- Cd2Hg3STe4 [Cm, No. 8], -1.6% axial strain in the [010] direction: Stillinger-Weber (force field) E(ε) − E(0) 1.289 meV per atom, axial stress under uniaxial loading (tensile positive) -0.801 GPa
- TiNi5 [Cmmm, No. 65], -3% axial strain in the [001] direction: SOGGA near-Fermi-level density of states (DOS, window half-width ≈ 0.2 eV) 1.029 states/eV per atom, E(ε) − E(0) 5.052 meV per atom, axial stress under uniaxial loading (tensile positive) -4.750 GPa